Simulation summary

Formula, Space group, System, Method, Remark, Result
clean AlN(10-10) slab, -, "surface Al atom (bonded to 3 N, and to C of the adsorbate; 0.2 Å above the adsorbate-free surface's top heavy atom) beside reacted hexafluorobutadiene (split into 3 × F (on Al) and C4F3 (on Al and N)), areal coverage of 1.08 per square nanometer", r2SCAN on r2SCAN+rVV10 geometries, other products may be lower, Bader charge on Al in the ground state 2.38 e; atoms-in-molecules (AIM) charge on Al with the core vacancy present and its charge counted 2.60 e
hydroxylated α-Al2O3(0001) surface with 15.3 bridging OH groups per nm², -, "Al atom (in C4H13AlNO; bonded to H, O and N, and to 3 O of the surface) of the adsorbed product of the step O-AlH2(NEtMe2)* + H2O → O-AlH(OH)(NEtMe2)* + H2 (earlier: AlH3(NEtMe2) binds at O-H and loses H as H2), areal coverage of 0.73 per square nanometer", r2SCAN on r2SCAN+rVV10 geometries, the product may have lower forms, Bader charge on Al in the ground state 2.45 e; atoms-in-molecules (AIM) charge on Al with the core vacancy present and its charge counted 2.72 e; adsorbate Bader electron gain in the core-hole state (overstates charge transfer) 0.28
HZO, Pc, "Sr–Al defect pair (Sr_Hf–Al_Hf), polar orthorhombic phase, Hf and Zr in alternate (001) planes, charge -3, atom: Al with 5 O at 1.82 to 2.18 Å, part of the defect", DFT (r2SCAN), -, ground-state Bader charge of Al 2.50 e
bare RuAl(110), -, "surface Al atom (bonded to 6 Ru and 3 Al, and to Ni of the adsorbate; 0.1 Å below the adsorbate-free surface's top heavy atom; one of 2 alike) beside intact adsorbed NiCp2, coverage 1.00 per nm²", r2SCAN on r2SCAN+rVV10 geometries, "partly dissociated, with a bond stretched by over 18%", Bader charge on Al in the ground state 1.83 e; atoms-in-molecules (AIM) charge on Al with the core vacancy present and its charge counted 0.37 e